Calculated properties

When Cd(NO₃)(OH)·H₂O (Pbca) is calculated with DFT-HSE06, the theoretical band gap is 5.2 eV.
When the (112) surface of Nb3Mo (P4/mmm) is calculated with DFT-r2SCAN, the surface energy σ is 2.7 J m-2.
When Er₄BTe₃ (Cmmm) is calculated with r²SCAN+rVV10 (remark: 4f moments left out), the magnetic moment per atom is 0.0 μB per atom.
As measured, Fe3Al (Fm-3m) has a density of 6.72 g/cm³. We ran DFT-r2SCAN on triiron aluminide (R3̄m) and found that its mass density is 6.67 g/cc, its energy relative to the most stable decomposition products is -5 meV per atom, its E_coh is 4.58 eV/atom and its electronic density of states at the Fermi level N(E_F) is 0.39 per eV per atom.
When nitrogen at an interstitial site (Nᵢ) in Ti₅Si₄ (P4₁2₁2) is calculated with DFT-r2SCAN, the binding energy (BE) of one additional N atom is 1.02 eV, the relaxation volume of one N interstitial is 6.3 Å^3 and the Δμ_tot of the cell upon incorporation of a single N atom is 0.00 Bohr magnetons.
We ran DFT-r2SCAN on a (110)-oriented surface of Nb₄V₂Si₅ (Ibam) and found that its workfunction is 5.0 eV.
We ran DFT-r2SCAN on the (10-10) surface of Zr2AlN (P63/mmc) (remark: on (10−10), with the saddle 0.18 eV below the gas) and found that its E_a(H₂(g) dissociative adsorption, r2SCAN) is 0 eV.
When ErPtCu₄ (R3m) is calculated with DFT-r2SCAN (remark: 4f moments left out), the magnetic moment per atom is 0.0 μB per atom.
We ran DFT-HSE06 on NaBa₃NbO₆ (R3̄c) and found that its theoretical band gap is 4.6 eV.
When TlCuZrTe₃ (Cmcm) is calculated with DFT-r2SCAN, the G-modulus is 16 GPa and the E-modulus is 42 GPa.
We ran derived from a search for surface states (r²SCAN) on ordered AgIn₀.₅Ga₀.₅Se₀.₅S₁.₅ (P1) (remark: may differ on a face or cut of like energy) and found that its surface band gap as a percentage of the bulk gap at the semi-local level is 100 %.
When a (211)-oriented surface of UNi₈ (I4/mmm) (spin polarisation off) is calculated with DFT-r2SCAN, the surface energy σ is 2.1 J m-2.
We ran DFT-r2SCAN on Ba₃Si₆O₁₂N₂ (P3̄) and found that its G-modulus is 47 GPa and its E-modulus is 118 GPa.
We ran DD-r²SCANH with spin-orbit coupling on La₂(CN₂)₃ (C2/m) and found that its theoretical band gap is 4.6 eV.
When interstitial Be in Ti3Pt7 (C2/m) is calculated with DFT-r2SCAN, the binding energy (BE) of one additional Be atom is -1.26 eV, the relaxation volume of one Be interstitial is 11.7 Å^3 and the Δμ_tot of the cell upon incorporation of a single Be atom is 4.31 Bohr magnetons.
When tungsten digermanide (P6₂22) is calculated with DFT-r2SCAN, the formation energy is 0.2 eV/atom.
We ran DFT-r2SCAN on Mn₁₅Ni₁₆Ag (Fm3̄m) and found that its largest atomic magnetic moment is 3.79 Bohr magnetons, its saturation magnetization is 2.11 T, its unsigned degree of spin polarisation at E_F is 25 % and its magnetic energy difference ΔE = E_other − E_FM (lowest-energy other order) is 26 meV per magnetic atom.
When the (010) surface of ZnInGeAs3 (Cm) is calculated with DFT-r2SCAN, the adsorption energy of the undissociated H₂ molecule with the r²SCAN meta-GGA is -0.05 eV.
When AuInBi (R3̄m) is calculated with r²SCAN+rVV10, the K_0 is 61 GPa.
We ran r²SCAN+rVV10 on a (112)-oriented surface of ordered Ba₀.₅Ca₀.₅Te₂ (P4/nbm) and found that its ionization energy is 4.1 eV.
We ran DFT-r2SCAN on La6CoSn2 (Amm2) and found that its mass density is 6.65 g/cc, its energy relative to the most stable decomposition products is 42 meV per atom, its E_coh is 4.36 eV/atom and its electronic density of states at the Fermi level N(E_F) is 0.85 per eV per atom.
When Sc4Mg3 (I4/mmm) is calculated with DFT-PBEsol, the G-modulus is 28 GPa and the E-modulus is 70 GPa.
We ran r²SCAN+rVV10 on BaGaN (Cmcm) and found that its formation energy is -0.7 eV/atom.
We ran DFT-r2SCAN on NiGa2 (I4/mmm) and found that its G-modulus is 63 GPa and its E-modulus is 162 GPa.
When Ti₃SnO₈ (Immm) is calculated with DFT-r2SCAN, the mass density is 4.98 g/cc, the energy relative to the most stable decomposition products is 37 meV per atom and the E_coh is 6.26 eV/atom.
When Cu₁₆ZnFe₇Sn₈Se₃₂ (I4̄2m) is calculated with DFT-r2SCAN, the largest atomic magnetic moment is 3.29 Bohr magnetons, the saturation magnetization is 0.00 T and the magnetic energy difference ΔE = E_other − E_FM (lowest-energy other order) is -20 meV per magnetic atom.
When Li6WN4 (P42/nmc) is calculated with DFT-r2SCAN, the magnetic moment per atom is 0.0 μB per atom.
We ran DFT-r2SCAN on a (110)-oriented surface of Ni₂TiSi (Fm3̄m) (remark: on (110), next to Ti) and found that its ΔE‡_diss(H₂O*, r²SCAN) is 0.35 eV and its energy of the H₂O dissociation transition state with the r2SCAN functional is -0.714 eV.
When V₃GeN (Amm2) (spin polarisation off) is calculated with DFT-r2SCAN, the mass density is 6.77 g/cc, the E_coh is 5.34 eV/atom and the electronic density of states at the Fermi level N(E_F) is 0.626 per eV per atom.
When interstitial Ag in Zn2Sn2Sb3P (C2) is calculated with r²SCAN+rVV10 (remark: may include the filling of a band), the binding energy (BE) of one additional Ag atom is -1.55 eV.
When a (310)-oriented surface of TaNi₅ (C2/m) (spin polarisation off) is calculated with r²SCAN+rVV10, the workfunction is 5.0 eV.
We ran G0W0 from r²SCAN on SrSnTeO₆ (P312) (start: r²SCAN) and found that its minimum direct gap from r²SCAN-based G₀W₀ is 5.75 eV and its smallest vertical gap minus band gap by single-shot GW on r2SCAN orbitals is 0.15 eV.